First-principles data

According to LDA (VWN), Co2IrSi3 (P4/mmm) has a mean density of states in a window of roughly ±0.2 eV centred on EF of 0.661 states/eV per atom.